monoclinic arsenic triselenide(010) / RPBE / E_ads(H) from RPBE: 0.95 eV
Ba2MnO4 (I4/mmm), (001) surface / RPBE / E_ads(H) from RPBE: -1.14 eV / E_ads(S) from RPBE: 0.22 eV / RPBE adsorption energy difference E_ads(H) − E_ads(S): -1.36 eV
2H-barium nickelate(101̄1), slab: large / RPBE / E_ads(H) from RPBE: -2.49 eV
tetragonal Hg1 Mg1 S4 Zn2(102) (I4̄2m) / RPBE / E_ads(H) from RPBE: 0.74 eV
monoclinic Ir1 O4 Y1(111̄) (P2/c), slab: large / RPBE / E_ads(H) from RPBE: -1.35 eV / adsorption energy of CH₃ calculated with the RPBE functional: 0.07 eV / ΔE(*H) − ΔE(*CH₃) (GGA-RPBE): -1.42 eV
hexagonal Mn6 Sc1 Sn6(0001) (P6/mmm) / RPBE / E_ads(H) from RPBE: -0.55 eV / E_ads(N) from RPBE: -0.58 eV / RPBE adsorption energy difference E_ads(H) − E_ads(N): 0.025 eV
rhombohedral Ag2 La2 Pd15(112̄0) (R3̄m) / RPBE / E_ads(H) from RPBE: -0.35 eV / E_ads(S) from RPBE: -1.74 eV / RPBE adsorption energy difference E_ads(H) − E_ads(S): 1.39 eV
Ti2CuSb3 (P-4m2), (001) surface / RPBE / E_ads(H) from RPBE: 0.08 eV